DFT results

When the point defect v_{C} (q = 0) in HfZrCO (space group R3m) (28 atoms per supercell) is calculated with r²SCAN+SOC, the electronic density of states near the Fermi level (within about 0.4 eV) is 0.363 states/eV per atom.
We ran r2SCAN on the Cs₂SnBrCl₅ (100) surface (space group I4mm) (d_slab = 7.4 Å) and found that its IP is 7.35 eV.